Simulation summary

| crystal | space group | system | functional | remark | surface energy [J/m2] |
|---|---|---|---|---|---|
| Cu5Si2(010) surface | Cmcm, orthorhombic | - | r²SCAN+rVV10 | - | 1.43 |
| TlBrCl(100) surface | Fmm2, orthorhombic | - | r²SCAN | - | 0.06 |
| Sc3Se4 | Cmmm | (201) surface | r²SCAN | - | 0.46 |
| ErCu2In | Fm-3m | (110) surface | GGA-PBEsol | - | 1.44 |
| CaCu6In6(010) surface | Immm, orthorhombic | - | r²SCAN | - | 0.88 |
| ZrW7 | P4/mmm | (201) surface | r²SCAN+rVV10 | - | 3.83 |
| NaErTi2O6 | Pmn21 | (001) surface | r²SCAN+rVV10 | - | 1.49 |
| LaY5Cu4 | P4/m | (110) surface | r²SCAN | - | 1.08 |
| BaZnGeSe4 | Ama2 | (320) surface | r²SCAN | may be polar | 0.41 |
| Nb13Pd3(011) surface | Amm2, orthorhombic | - | r²SCAN | - | 2.11 |
| TiMo7(321) surface | Im-3m, cubic | - | r²SCAN | - | 3.18 |
| MgSnAsP(012) surface | I2_12_12_1, orthorhombic | - | r²SCAN+rVV10 | - | 0.86 |
| SrPdIn6(101) surface | P4/mmm, tetragonal | - | r²SCAN+rVV10 | perhaps lowered by a distortion | 0.83 |
| Sc2ZrCo9(02-21) surface | R-3m, rhombohedral | - | r²SCAN | - | 2.16 |
| Sc3Pt2In3(10-11) surface | P-62m, hexagonal | - | r²SCAN | - | 1.35 |
| potassium tetraselenoantimonate (K3SbSe4) | R3c, rhombohedral | (11-20) surface | r²SCAN+rVV10 | - | 0.32 |
| Ca2Mg2As2O(111) surface | C2/m, monoclinic | - | r²SCAN | - | 0.53 |
| Ru2GeP(001) surface | P2_1/m, monoclinic | - | r²SCAN | - | 1.93 |
| Zr3Sb(001) surface | I-4, tetragonal | - | r²SCAN | - | 1.50 |
| CuAu-I ordered InGaAs2 | P-4m2 | (100) surface | r²SCAN | - | 0.62 |
| SrTi4O9 | Pmmn | (100) surface | r²SCAN | - | 0.87 |
| Sn3Se3S(201) surface | P2_1/m, monoclinic | - | r²SCAN+rVV10 | - | 0.26 |
| CaIr2Al10(001) surface | Cmcm, orthorhombic | - | r²SCAN | - | 1.15 |
| silicon ditelluride (SiTe2) | I-42d, tetragonal | (213) surface | r²SCAN+rVV10 | may be polar | 0.56 |
| Ag3Au2Sn(012) surface | Fddd, orthorhombic | - | r²SCAN | - | 0.78 |
| VFe(111) surface | Fd-3m, cubic | - | r²SCAN | - | 2.43 |
| ScHfTi2Sb2(001) surface | I4mm, tetragonal | - | r²SCAN | - | 1.14 |
| ilmenite-type magnesium metagermanate(11-26) surface | - | - | r²SCAN+rVV10 | - | 1.64 |
| Sc4TiNi5(105) surface | P4/mmm, tetragonal | spin polarisation off | r²SCAN | - | 1.51 |
| AgMg2InS4(110) surface | Pmn2_1, orthorhombic | - | r²SCAN | - | 0.47 |
| LuCuGe(10-12) surface | P-6m2, hexagonal | - | r²SCAN | - | 1.44 |
| MnCo2Ga4(111) surface | P4/mmm, tetragonal | - | r²SCAN | - | 1.50 |